DFT results

Compound; System; Theory; Remark; pre-reaction coadsorption energy of the two molecules (negative values indicate binding) [eV]
a-Si3N4 (NH2 areal density = 4.3 nm⁻², NH areal density = 4.3 nm⁻²); etch step (*N)2(*NH)Si(NH2) + HF(g) + HF(g) → (*N)2SiF(NH2)···*NH2 + HF(g) (HF adding across the Si-N back bond (to *NH), with a second HF as the proton's relay), at the Si that starts bonded to N at 1.71, N at 1.71, N at 1.81 and N at 1.85 Å, 1.16 nm² cell; rev-vdW-DF2//r2SCAN+rVV10; "not checked against measurements; a proton is already shared or passed in the adsorbed state; one patch of a glass that a learned potential made; one site of one small amorphous model; the surface is metastable, as it has a lower form"; -1.84